DFT results

crystal & method & remark & result \\
\hline
amorphous Co87Zr13 & r2SCAN & a learned potential made the glass & density 8.505 g/cm³; mean coordination number 12.5; average bond distance 2.595 Å; formation energy -0.00481 eV/atom \\
amorphous germanium barium silicon oxide (Ba/(Ge+Ba+Si) = 0.37, Si/(Ge+Ba+Si) = 0.24) & r2SCAN+rVV10 & a learned potential made the glass & density 4.398 g/cm³; Young's modulus 48.8 GPa; average cation coordination 5.42; average bond distance 2.289 Å; formation energy -2.59 eV/atom \\